Simulation summary

B2 TmAu
functional: DFT-LDA
formation energy: -0.9 eV atom⁻¹

spinel CuRh2S4 (Fd-3m)
functional: rev-vdW-DF2
formation energy: -0.5 eV atom⁻¹

Mo2BC (Cmcm)
functional: PBE+D3
formation energy: -0.3 eV atom⁻¹

CrP4 (C2/c)
functional: AM05
formation energy: -0.4 eV atom⁻¹

CdI2-type MgI2 (P-3m1)
functional: GGA-PBEsol
formation energy: -1.1 eV atom⁻¹
lab value: formation enthalpy = -364 kJ/mol (trigonal)

zinc-blende AlP (F-43m)
functional: GGA-PBE
formation energy: -0.6 eV atom⁻¹
lab value: formation enthalpy = -166.5 kJ/mol (single crystal, 298 K)

CrB-type ScSi (Cmcm)
functional: SCAN
formation energy: -0.9 eV atom⁻¹

NaCl-type CaSe
functional: optB88-vdW
formation energy: -2.2 eV atom⁻¹
lab value: formation enthalpy = -1.908 eV/atom (single crystal, 298 K)